{"compound": "Ca2CdP2", "space_group": "Cmc2_1, orthorhombic", "system": "absolute temperature 600 K", "method": "r²SCAN", "Λ_median of heat-carrying phonons [nm]": 20, "median group velocity of heat-carrying phonons [km/s]": 2.7, "median relaxation time τ of the heat carriers [ps]": 6.2}
{"compound": "Sr4RhNbO8", "space_group": "Cmmm, orthorhombic", "system": "absolute temperature 300 K", "method": "r²SCAN", "Λ_median of heat-carrying phonons [nm]": 9.7, "median group velocity of heat-carrying phonons [km/s]": 3.2, "median relaxation time τ of the heat carriers [ps]": 2.9}